DFT results

Q: What does r2SCAN+rVV10 give for AlGaInSb3 (#44)?
A: The n(In 5s) per atom summed over filled states is 1.1, the normalized first moment of the occupied In 5s projected density of states about the VBM is -6.03 eV, the n(In 5p) per atom summed over filled states is 1.9, the n(Ga 4s) per atom summed over filled states is 1.2, the normalized first moment of the occupied Ga 4s projected density of states about the VBM is -6.88 eV and the n(Ga 4p) per atom summed over filled states is 2.0.

Q: What does DFT-r2SCAN give for ScPt2Zn (I4/mmm)?
A: The n(Sc 3d) per atom summed over filled states is 2.0, the centroid of the occupied Sc 3d PDOS (E_F = 0) is -3.14 eV, the n(Pt 5d) per atom summed over filled states is 9.1, the centroid of the occupied Pt 5d PDOS (E_F = 0) is -3.75 eV, the n(Zn 3d) per atom summed over filled states is 10 and the centroid of the occupied Zn 3d PDOS (E_F = 0) is -7.60 eV.